Simulation summary

With HSE, we obtain for free-standing 2H-MoSe2 monolayer with an Pd interstitial inside the layer (remark: the same atoms are lower as another defect; such sites, shapes and spins missed their lab check) a Bader partial charge on the Pd atom, cell charge -2 of -0.18 e.